Simulation summary

interfacial Mn in the Rh(111)/SiO$_{2}$(0001) coincidence interface (crystalline SiO$_{2}$, α-quartz structure, O-terminated), solute coverage 1 atom per 0.81 nm², 13:4 coincidence cell, 13.9° rotation, SiO$_{2}$ strained -1.5% and -1.5%
functional: RPBE
remark: not checked against measurements; an idealized interface, with no sites tried inside the SiO2
impurity segregation energy from substitutional solution in bulk rhodium, energetically most favourable site (negative if bound): -1.64 eV

Si segregated to the coincidence interface between Rh(111) and TiN(001), substitutional solute on the Rh sublattice at 3.3 Å from the interfacial plane, 1.00 nm² per solute, 16:11 supercell matching, rotation 4.3°, in-plane strain in TiN of 2.4% and -0.8%
functional: r²SCAN
remark: not checked against measurements; an idealized interface, with no sites tried inside the TiN
segregation energy from substitutional solution in bulk rhodium (negative when the solute is bound): -0.13 eV